Simulation summary

Q: What does PBEsol+D3 give for Mg₃ZnCd₂Se₃Te₃ (Cm, monoclinic)?
A: The directionally averaged hole effective mass (harmonic mean) is 0.261 m_0 and the mixing enthalpy with respect to R3m MgCdSeTe and R3m MgZnSeTe is -1.624 meV/atom.

Task: estimate the r²SCAN result for a 2D slab of ordered GaSe₀.₅S₀.₅ (Imm2, orthorhombic) (2 monolayers).
Answer: directionally averaged hole effective mass (harmonic mean) 3.497 m_0

Task: estimate the vdW-DF result for ordered Mg₀.₅Cd₀.₅ZnSiO₄ (Pm, monoclinic).
Answer: directionally averaged hole effective mass (harmonic mean) 1.989 m_0

Q: What does AM05 give for ScNbO4 (Cmmm)?
A: The directionally averaged hole effective mass (harmonic mean) is 1.990 m_0.